Simulation summary

SiH₄ (C2/c), under 6 GPa
functional: r2SCAN+D3(BJ)
remark: doubtful: two programs disagree under rev-vdW-DF2
average volume per atom: 8.3 A^3/atom

V-Fe-Al compound VFe₂Al (Fm-3m), +0.5% biaxial strain parallel to (001)
functional: SCAN
strain energy: 0.980 meV/atom
mean biaxial stress (tension positive): 3.001 GPa

strontium silver arsenide SrAgAs (P-6m2)
functional: r²SCAN
unit cell dimension a: 4.491 Å
c-axis lattice parameter: 4.350 Å
crystallographic density D_x: 5.908 g/cm3
mean nearest-neighbour distance: 2.857 Å
shortest Ag–X distance (X any atom): 2.593 Å

strontium magnesium telluride SrMg₂Te₃ (P-3m1)
functional: mTASK
harmonic average of the effective mass of holes over crystal directions: 0.401 m₀

C4Te6 (P21/c)
functional: HSE06+D3(BJ)
remark: doubtful: it includes the strain energy of another functional's geometry
enthalpy of formation: 0.94 eV/atom

vanadium cobalt antimonide VCoSb (F-43m), up-up-down-down spin configuration
functional: HSE
remark: doubtful
ΔE vs. the state converged from a ferromagnetic initial guess: 82.75 meV per V atom

MgAu₂SiS₃Se (Cm)
functional: HSE
enthalpy of formation: -0.55 eV/atom

Ti2Ni3Cu3 (R32)
functional: r²SCAN
average volume per atom: 12.2 A^3/atom

cesium manganese iodide CsMnI₃ (Pm-3m)
functional: GAM
total magnetic moment per atom: 0.00 μB/atom

lithium ruthenium oxide Li₂RuO₃ (C2/m)
functional: DFT-LDA
remark: doubtful: it includes the strain energy of another functional's geometry
energy relative to the ordered Immm structure: -27.75 meV/atom

hafnium tin oxide Hf₃SnO₈ (P-4m2)
functional: r²SCAN
average volume per atom: 11.1 A^3/atom

LaAu3Al2 (P6/mmm)
functional: PET-MAD-S 1.6 (machine-learned potential)
Hill shear modulus: 37.65 GPa
VRH-averaged elastic modulus E: 99.42 GPa
single-crystal elastic constant C11: 118.8 GPa
single-crystal elastic constant C12: 51.71 GPa
single-crystal elastic constant C13: 93.77 GPa
single-crystal elastic constant C33: 183.6 GPa

Ag2MoBr6 (R-3)
functional: DFT-LDA
electronic DOS in a window of about ±0.2 eV centered on the Fermi energy: 0.525 states/eV per atom
spin polarization P close to the Fermi level: 99.81 %
largest on-site spin moment: 1.730 Bohr magnetons

strontium ruthenium zinc oxide Sr₂RuZnO₆ (C2/m)
functional: GGA-PBEsol
average volume per atom: 12.1 A^3/atom

Y-Hf-Mn compound YHf₄Mn₅ (P4/mmm)
functional: PET-OMat-S (machine-learned potential)
bulk modulus K: 92 GPa

Sr₆AsP₂At₃ (C2/m), ε_[100] = +1%, uniaxial
functional: r²SCAN
unit cell dimension a: 8.026 Å
lattice constant b: 13.74 Å
c-axis lattice parameter: 16.22 Å
crystallographic density D_x: 4.870 g/cm3
mean nearest-neighbour distance: 3.192 Å
d_min(P–first shell): 3.037 Å

Sc₂S₂Te (Immm)
functional: QSGW
calculated band gap E_g: 2.27 eV

W, ε_[111] = -2.25%, uniaxial
functional: SCAN+rVV10
remark: doubtful
strain energy: 11.68 meV/atom

C₁₃H₆S₁₂ (P-1)
functional: HSE06+D3
calculated band gap E_g: 1.96 eV

Pb5CdSe3Te3 (P3m1)
functional: r²SCAN
CBM effective mass: 0.18 m₀

Pd-Ir-Ni compound Pd₂Ir₃Ni₂ (R3m)
functional: GGA-PBEsol
electronic DOS in a window of about ±0.2 eV centered on the Fermi energy: 1.417 states/eV per atom

Ru4PtGa5 (P4/mmm)
functional: PET-MAD-S 1.6 (machine-learned potential)
lowest optical phonon frequency at Γ (imaginary shown as negative): 49.52 cm⁻¹

alpha-O (C2/m), at 1.5 GPa
functional: HSE06+D3
harmonic average of the effective mass of holes over crystal directions: 4.034 m₀
largest on-site spin moment: 0.831 Bohr magnetons

ZrSnSe₃Te (Pm)
functional: MS-B86bl
remark: doubtful: it includes the strain energy of another functional's geometry
enthalpy of formation: -0.69 eV/atom

LuTlSe2 (R-3m)
functional: HSE
calculated band gap E_g: 1.55 eV

La-Zr compound LaZr (Pm-3m)
functional: HSEsol
average volume per atom: 27.7 A^3/atom

Au-In-Ga compound Au₇In₂Ga₂ (C2/m)
functional: r²SCAN
remark: doubtful: it relaxed to a cell whose proportions differ from the given one's by over 8%
electronic DOS in a window of about ±0.4 eV centered on the Fermi energy: 0.247 states/eV per atom

Cd₄GeTe₅ (R-3m)
functional: SevenNet-l3i5 (machine-learned potential)
single-crystal elastic constant C44: 20.15 GPa
VRH Poisson's ratio: 0.322
polycrystalline longitudinal elastic wave velocity v_l: 3.305 km s⁻¹
transverse wave speed c_T in a polycrystalline solid: 1.694 km s⁻¹
elastic Debye temperature θ_D: 184.9 K

CdGdAsO (P4/nmm), -0.8% biaxial strain parallel to (001)
functional: GGA-PBEsol
ε_⊥ (normal to the (001) plane): 0.762 %

magnesium vanadium oxide MgV₅O₁₂ (C2), ε_[100] = -2%, uniaxial
functional: HSE12s
total magnetic moment per atom: 0.17 μB/atom

GaAlCuLiSe₄ (Aem2)
functional: HSE
remark: doubtful: it includes the strain energy of another functional's geometry
energy relative to the ordered I-4 structure: 0.210 meV/atom

lead tin sulfide Pb₃SnS₄ (Cmmm)
functional: r²SCAN
average volume per atom: 26.2 A^3/atom